Computed values

Within an optimally tuned hybrid (PBE-based), CsK(ClO4)2 (space group R-3m) is found to have a tuned share of exact exchange at short range of 45.8 % and a spread of the Wannier function that it's tuned on of 2.62 Å².
Within r2SCAN, trigonal Ba7MnRu16O48 (space group P31m, No. 157) is found to have a volume of 14.8 Å³/atom.
The (110) facet of monoclinic K2HfSe3 (space group C2/m, No. 12) was studied in r²SCAN+rVV10, where its surface energy equals 0.48 J/m2.
Within r2SCAN, rhombohedral Gd7FeSc8O16 (space group R-3m, No. 166) is found to have a volume of 16.9 Å³/atom.